Computed values

tetragonal Sc₆RuN₄ (No. 139) / r2SCAN / magnetic moment 0.00 μB/atom
hexagonal ordered In₀.₂₅Ga₀.₇₅Se (No. 186) / r2SCAN+rVV10 / magnetic moment 0.00 μB/atom
HfOS (R3m) / r2SCAN+rVV10 / volume 15.6 Å³/atom
hexagonal YTh₂N (No. 194) / r2SCAN (remark: the magnetic order is undecided) / largest atomic moment 0.27 μB / magnetisation 0.00 T / size of the spin polarisation at Fermi level 0.00 % / lead of parallel spins over the best other order -2 meV per magnetic atom
RaPbF6 (R-3) / r2SCAN / volume 15.9 Å³/atom
rhombohedral AgPd₂Al₅O₁₀H₂ (No. 166) / r2SCAN, for the best-conducting or the mean polarisation / photon energy at which transitions between bands give an ε2 of 1 for the best-conducting or the mean polarisation 0.65 eV
orthorhombic Sc₂SnS₄(102) (No. 62) / r2SCAN / surface energy 0.55 J/m2
monoclinic MgBe₄Se₅(301) (No. 4) / r2SCAN+rVV10 / surface energy 0.59 J/m2
Pr2CuSn4 (Pnma) / r2SCAN / ratio of the second-greatest to the greatest of the three principal plasma energies 0.97 / share of sunlight that a flat surface absorbs 41 % / transmittance of daylight through a film 10 nm thick 23 % / plasmonic quality −ε1/ε2 at 633 nm 0.05 / reflectance at 633 nm 55 % / contrast of the reflectance between polarisations at 633 nm 6 points
orthorhombic Sn₃SeS₂ (No. 62) / HSE06 / computed band gap 1.02 eV
orthorhombic ScMgB₄ (No. 51) / r2SCAN / density 3.18 g/cm³ / energy above competing phases -7 meV/atom / cohesive energy 5.64 eV/atom / states at Fermi level 0.14 per eV per atom
Sr2GeI2 (P21/m), temperature: 300 / Boltzmann equation in r2SCAN+rVV10 / mean lattice thermal conductivity at 300 K by the Boltzmann equation in r2SCAN 0.99 W/(m K) / lattice thermal conductivity in its worst direction at 300 K by the Boltzmann equation in r2SCAN 0.61 W/(m K) / ratio of the best direction's lattice thermal conductivity to the worst's at 300 K by the Boltzmann equation in r2SCAN 2.51 / mean width of the phonons, as a share of their frequency, at 300 K by the Boltzmann equation in r2SCAN 2.60 % / share of the lattice thermal conductivity that is tunnelling between modes at 300 K by the Boltzmann equation in r2SCAN 9.97 %
trigonal Ga₂Si₃Se₂(10-10) (No. 164) / r2SCAN+rVV10 / surface energy 1.20 J/m2
KRaHgAs (F-43m) / r2SCAN+rVV10 / volume 33.0 Å³/atom
cubic Cs₂PaUO₆ (No. 225) / HSE06 / computed least direct gap 3.83 eV
rhombohedral Mg₃MoO₆ (No. 146) / HSE06, of the electrons alone, at long wavelengths / birefringence 0.028 / refractive index 1.979
antifluorite Li₂O / Slack's formula on r2SCAN's elastic constants / lattice thermal conductivity at 300 K by Slack's formula 77.0 W/(m K)
orthorhombic PaNbO₅ (No. 62), element: O / harmonic phonons in HSE06 (as a correction to r2SCAN's) / lowest optical phonon at Γ (negative if imaginary) by HSE06 50 cm⁻¹ / highest phonon at Γ without the LO shift by HSE06 918 cm⁻¹ / lowest phonon among the waves that double the cell (negative if imaginary) by HSE06 41 cm⁻¹ / most imaginary phonon (negative, or 0 if there is none) by HSE06 0 cm⁻¹ / top of the phonon spectrum by HSE06 919 cm⁻¹ / mean phonon frequency by HSE06 331 cm⁻¹
BOF (Pbca) / HSE06 / computed least direct gap 11.20 eV
rhombohedral CrB₂ (No. 166) / PBEsol / resistivity at 300 K of a square wire 8 nm wide 12.9 μΩ cm
orthorhombic KTlSe (No. 62) / DD-r2SCANH with spin-orbit coupling / excess of the least direct gap over the band gap by DD-r2SCANH 0.08 eV
tetragonal Ti₂MoZn (No. 123) / r2SCAN / volume 15.7 Å³/atom
cubic MnFe (No. 221) / r2SCAN / density 7.26 g/cm³ / energy above competing phases 133 meV/atom / cohesive energy 3.81 eV/atom / states at Fermi level 0.52 per eV per atom
monoclinic NaPb₂Mn₂V₃O₁₂ (No. 15) / r2SCAN+U / shear modulus 35 GPa / Young's modulus 93 GPa
L21 Co₂MnSn(331) / r2SCAN / surface energy 1.96 J/m2
Ti₂GaC MAX phase(10-11) / r2SCAN / surface energy 2.22 J/m2
hexagonal Li₂WN₂ (No. 194) / HSE06 / computed least direct gap 2.52 eV
trigonal Sb₄As₂Te₃ (No. 164) / r2SCAN+D4 / width of the hyperbolic range of photon energy 0.00 eV / chroma C* 2 / lightness L* 87 / redness a* 1 / yellowness b* -2 / share of sunlight that a flat surface absorbs 33 %
trigonal Sr₃Ca₂Pt₄Zn₂P₆ (No. 164) / r2SCAN / magnetic moment 0.00 μB/atom
MgTiIrO6 (P42nm) / r2SCAN+U / largest atomic moment 1.02 μB / magnetisation 0.00 T / lead of parallel spins over the best other order -93 meV per magnetic atom
hexagonal Ta₂B₂N (No. 187) / PBEsol / shear modulus 208 GPa / Young's modulus 516 GPa
tetragonal Mg₄AuGaSi(201) (No. 123) / r2SCAN / surface energy 0.83 J/m2